Computed values

- Ta3WMo4 in P4/mmm, neutral antisite tantalum on the molybdenum sublattice (Ta_Mo) (8-fold site), 32-atom cell, from the pure elements: r2SCAN-L (remark: doubtful: it includes the strain energy of another functional's geometry) defect formation energy 0.50 eV
- V2PdCu in P4/mmm, neutral copper monovacancy (v_Cu), 32-atom cell, from the pure elements: hybrid DFT (HSE06) (remark: doubtful: it includes the strain energy of another functional's geometry) defect formation energy 1.92 eV
- PtPd3Bi8 in R-3, neutral antisite platinum on the bismuth sublattice (Pt_Bi) (next to 1 Bi and 3 Pd), 24-atom cell, from the pure elements: DFT-PBEsol defect formation energy 1.37 eV
- MgMnAu14 in P4/mmm, neutral hydrogen interstitial (H_i), 32-atom cell, from the pure elements: DFT (r2SCAN) defect formation energy 1.10 eV